formula	space group	case	functional	remark	axial ⁹¹Zr hyperfine coupling b (A∥ = a + 2b) [MHz]
monoclinic ZrO2	P21/c	F on O's site next to interstitial H, charge +1, spin 1/2, on the O site with 3 Zr at a mean 2.09 Å, about C1 symmetry, nucleus: Zr with 7 O at 2.05 to 2.25 Å, 3.34 Å from the atom with the most spin	DD-PBE0 on HSE06 geometries	hardly checked against measurements for such a metal; this charge is never the stable one; the orbital term is left out, and may be large; the isotropic part lacks core polarization	1.00
HZO	Pc	O-site N complexed with an O vacancy defect (N_O–Vac_O), polar orthorhombic phase, Hf and Zr in alternate (001) planes, charge 0, spin 1/2, on the O site with 1 Hf and 2 Zr at a mean 2.11 Å and the O site with 2 Hf and 2 Zr at a mean 2.19 Å, about C1 symmetry, nucleus: Zr with 6 O at 2.10 to 2.22 Å, with the most spin	DD-PBE0 on HSE06 geometries	the isotropic part lacks core polarization	-16.3